Computed values

At the DFT-r2SCAN level, Ce3Nd4PmN8 (R-3m) shows a per-atom electron population of the occupied Ce(5d) states of 1.6, a mean energy of the filled cerium 5d states measured from the Fermi level of -2.86 eV, a per-atom electron population of the occupied Ce(4f) states of 1.0, a mean energy of the filled cerium 4f states measured from the Fermi level of -1.09 eV, a per-atom electron population of the occupied Nd(5d) states of 1.5 and a mean energy of the filled neodymium 5d states measured from the Fermi level of -2.68 eV.

At the DFT-HSE06 level, C16H36Ag2N8O8 (P-1) shows a calculated minimum direct energy gap of 5.02 eV and a bandgap calculated with spin–orbit coupling (SOC) of 4.98 eV.

At the DFT-r2SCAN level, ScHfFe4 (F-43m) shows a ΔEf of -0.22 eV atom⁻¹.

At the DFT-r2SCAN level, Ba2Ir4In13 (Cmc21) shows a L* of 78, a CIELAB a* (+ red, − green) of 0.00, a b* value of 2 and a C* of 2.

At the r2SCAN+rVV10 level, V2MoS6 (C2/m) shows a size of the Mo NMR quadrupolar coupling CQ of 5.43 MHz and a max. NQR freq. (Mo) of 1.59 MHz.

According to DFT-r2SCAN, CaNbF6 (P-1) has an effective mass of electrons of 6.20 m0.

According to r2SCAN+rVV10, C6H4F2O (P212121) has a nearest-neighbour bond length d(H–O) of 0.98 Å, a nearest-neighbour bond length d(C–H) of 1.08 Å, a nearest-neighbour bond length d(C–F) of 1.35 Å and a nearest-neighbour bond length d(C–O) of 1.36 Å.

At the r2SCAN+rVV10 level, C7H6ClNS (P21/c) shows a size of the S NMR quadrupolar coupling CQ of 30.4 MHz, a max. NQR freq. (S) of 17.0 MHz, a principal component of the electric field gradient at the chlorine site of 34.6 ×10²¹ V/m², an EFG asymmetry parameter η at the Cl site of 0.15, a size of the Cl NMR quadrupolar coupling CQ of 68.4 MHz and a max. NQR freq. (Cl) of 34.3 MHz.

According to DFT-r2SCAN, MnRh2As (Immm) has a volume magnetization μ0M of 0.89 T and a Fermi-level spin polarization of 40 %.

At the DFT-r2SCAN level, RuMo2S4 (P-1) shows a modulus of rigidity of 35.9 GPa, an E of 88.1 GPa, a Poisson ratio of 0.23, a calculated density of 5.11 g/cm³, a bulk modulus under hydrostatic loading of 52.9 GPa and an elastic anisotropy index Aᵁ of 2.1.

At the DFT-r2SCAN level, Sr2AuZn4Sn3 (P-4m2) shows an interband ε2 at 0.5 eV of 31, an interband ε2 at 0.75 eV of 27, an interband ε2 at 1 eV of 21, an interband ε2 at 1.25 eV of 16, an interband ε2 at 1.5 eV of 15 and an interband ε2 at 2 eV of 24.

According to DFT-r2SCAN, Ba2AuScO4 (P4/mmm) has an energy separation between the two highest valence bands of 0.00 eV.

At the DFT-r2SCAN level, Pt4Ag (Immm) shows a DOS at EF of 1.19 per eV per atom.

According to r2SCAN+rVV10, LaY2Sb3 (Immm) has a ΔEf of -1.43 eV atom⁻¹.

According to DFT-r2SCAN, AgInSnS4 (Imma) has a linear pressure coefficient of Eg of 50.4 meV/GPa, a calculated band gap volume deformation potential of -3.56 eV, a calculated logarithmic volume derivative of the minimum direct bandgap of -3.78 eV and a bulk modulus under hydrostatic loading of 70.6 GPa.

According to DFT-r2SCAN, Lu4B3C4 (P-1) has an optical dielectric constant (real part, 633 nm) of 4.7 and an imaginary part of the dielectric function at 633 nm of 8.4.

According to DFT-r2SCAN, Ba2Ag4In3Sn (P-4m2) has a DOS at EF of 0.54 per eV per atom.

According to DFT-r2SCAN, HfNiRu2B (P4/mmm) has a DOS at EF of 0.23 per eV per atom.

According to r2SCAN+U, Mn3CrO6 (P1) has a K0 of 191 GPa.

According to DFT-r2SCAN, Ca3Mg2Zn9 (Immm) has a L* of 87, a CIELAB a* (+ red, − green) of 0.00, a b* value of 3 and a C* of 3.

According to DFT-r2SCAN, Pd5InS (P4/mmm) has an interband ε2 at 0.5 eV of 37, an interband ε2 at 0.75 eV of 33, an interband ε2 at 1 eV of 36, an interband ε2 at 1.25 eV of 42, an interband ε2 at 1.5 eV of 40 and an interband ε2 at 2 eV of 19.

At the r2SCAN shifted to the HSE06 gap level, Cs2NaSc3F12 (R-3m) shows an E_onset (direct absorption, α = 1/μm) of 8.93 eV, a calculated absorption onset relative to the band gap of 0.28 eV, an E_onset (direct absorption, α = 10/μm) of 9.07 eV, an α at 589 nm (direct transitions only) of 0.00 per μm and an ideal solar cell efficiency for a 0.5 μm thick absorber with direct absorption only of 0.0 %.

At the DFT-r2SCAN level, Ca5AgZn4 (P4/mmm) shows a K0 of 37 GPa.

At the DFT-r2SCAN level, KGa(SeO4)2 (C2/m) shows a V/N of 14.6 Å^3/atom.